First-principles data

Q: What does optPBE-vdW give for triclinic Ba<sub>8</sub>Cu<sub>3</sub>Au<sub>3</sub>Zn<sub>2</sub> (P1) (remark: doubtful: it includes the strain energy of another functional's geometry)?
A: The formation enthalpy is -0.41 eV atom⁻¹.

Q: What does rev-vdW-DF2 give for Ti2PbN (R-3m) (remark: doubtful: it includes the strain energy of another functional's geometry)?
A: The formation enthalpy is -0.96 eV atom⁻¹.

Task: estimate the PBEsol result for orthorhombic Ta<sub>2</sub>Zn<sub>3</sub>Al<sub>3</sub> (Pmmm).
Answer: formation enthalpy -0.18 eV atom⁻¹

Q: What does vdW-DF-C09 give for C10HgMn2O10 (P-1)?
A: The formation enthalpy is -0.69 eV atom⁻¹.

Task: estimate the HSE06 result for monoclinic Ge<sub>7</sub>Se<sub>6</sub>Te (C2/m) (remark: doubtful: it includes the strain energy of another functional's geometry).
Answer: formation enthalpy -0.12 eV atom⁻¹

Q: What does r2SCAN give for tetragonal Ag<sub>3</sub>GaTe<sub>4</sub> (I-42m)?
A: The formation enthalpy is -0.15 eV atom⁻¹.

Q: What does PET-MAD-S 1.6 (machine-learned potential) give for trigonal Hf<sub>3</sub>PtS<sub>8</sub> (P-3m1) (remark: doubtful: it includes the strain energy of another functional's geometry)?
A: The formation enthalpy is -1.50 eV atom⁻¹.

Q: What does LDA give for tetragonal MgScBi (P4/nmm)?
A: The formation enthalpy is -0.46 eV atom⁻¹.

Task: estimate the HSE06 result for rhombohedral Hf<sub>3</sub>PtS<sub>4</sub>Te<sub>4</sub> (R3m) (remark: doubtful: it includes the strain energy of another functional's geometry).
Answer: formation enthalpy -1.11 eV atom⁻¹

Task: estimate the mBEEF result for tetragonal Ti<sub>2</sub>MoAl (P4/mmm).
Answer: formation enthalpy -0.36 eV atom⁻¹

Task: estimate the SevenNet-0 (machine-learned potential) result for KNa3I4 (Cmmm).
Answer: formation enthalpy -1.44 eV atom⁻¹

Task: estimate the BEEF-vdW result for trigonal Cd<sub>2</sub>Zn<sub>2</sub>Se<sub>3</sub>Te (P3m1).
Answer: formation enthalpy -0.56 eV atom⁻¹

Q: What does PBEsol give for trigonal SnSi<sub>5</sub> (P3m1)?
A: The formation enthalpy is 0.11 eV atom⁻¹.

Task: estimate the r2SCAN result for hexagonal Sb<sub>3</sub>Se<sub>4</sub> (P6<sub>3</sub>/m).
Answer: formation enthalpy -0.07 eV atom⁻¹

Task: estimate the PBEsol result for orthorhombic TiRu<sub>6</sub>Al (Pmm2).
Answer: formation enthalpy -0.17 eV atom⁻¹

Q: What does rev-vdW-DF2 give for Cu2CoAl4 (P4/mmm)?
A: The formation enthalpy is -0.30 eV atom⁻¹.

Task: estimate the r2SCAN result for cubic Fe<sub>4</sub>Mn<sub>8</sub>In<sub>3</sub>Ga (Pm-3m).
Answer: formation enthalpy 0.04 eV atom⁻¹

Q: What does rVV10 give for triclinic C<sub>6</sub>H<sub>7</sub>IO<sub>3</sub> (P1)?
A: The formation enthalpy is -0.26 eV atom⁻¹.

Task: estimate the mBEEF result for tetragonal Tl<sub>2</sub>FeF<sub>5</sub> (P4/mmm) (remark: doubtful: it includes the strain energy of another functional's geometry).
Answer: formation enthalpy -2.26 eV atom⁻¹

Q: What does HSE06 give for tetragonal URuGa<sub>5</sub> (P4/mmm) (remark: not the ground state; doubtful: it includes the strain energy of another functional's geometry)?
A: The formation enthalpy is -0.53 eV atom⁻¹.

Q: What does PET-OMat-S (machine-learned potential) give for Pb5HgSe6 (C2/m)?
A: The formation enthalpy is -0.47 eV atom⁻¹.

Task: estimate the r2SCAN result for orthorhombic In<sub>2</sub>AsP (Imm2).
Answer: formation enthalpy -0.11 eV atom⁻¹

Task: estimate the HSE06 result for orthorhombic SnGe<sub>4</sub>Se<sub>5</sub> (Immm) (remark: doubtful: it includes the strain energy of another functional's geometry).
Answer: formation enthalpy -0.18 eV atom⁻¹

Q: What does OFR2 give for tetragonal TaIr<sub>3</sub> (I4/mmm)?
A: The formation enthalpy is -0.63 eV atom⁻¹.

Q: What does HSE06 give for tetragonal Ta<sub>2</sub>NiSi<sub>2</sub> (P4/mbm) (remark: doubtful: it includes the strain energy of another functional's geometry)?
A: The formation enthalpy is -0.50 eV atom⁻¹.

Q: What does HSE06 give for tetragonal Sc<sub>5</sub>Pt<sub>4</sub>Ga (P4/mmm) (remark: doubtful: it includes the strain energy of another functional's geometry)?
A: The formation enthalpy is -1.25 eV atom⁻¹.

Q: What does MACE-MPA-0 (machine-learned potential) give for orthorhombic LuGeSi (Cmcm)?
A: The formation enthalpy is -0.57 eV atom⁻¹.

Q: What does r2SCAN give for hexagonal ZrNi<sub>2</sub>Sn (P6<sub>3</sub>/mmc)?
A: The formation enthalpy is -0.54 eV atom⁻¹.

Task: estimate the r2SCAN result for orthorhombic In<sub>2</sub>BNAs<sub>2</sub> (Imm2).
Answer: formation enthalpy 0.01 eV atom⁻¹

Task: estimate the PBEsol result for IrCu11 (P-62m).
Answer: formation enthalpy 0.05 eV atom⁻¹

Q: What does r2SCAN+SOC give for hexagonal Sc<sub>3</sub>Zn<sub>4</sub>Si<sub>2</sub> (P-62m)?
A: The formation enthalpy is -0.61 eV atom⁻¹.

Task: estimate the LDA result for trigonal Au<sub>7</sub>Ag<sub>2</sub> (P-31m) (remark: doubtful: it includes the strain energy of another functional's geometry).
Answer: formation enthalpy 0.00 eV atom⁻¹